RbPF6 [Pa-3] by r²SCAN → heat of formation -3.03 eV per atom
CsPbO(CO3) [P1] by r²SCAN → heat of formation -1.50 eV per atom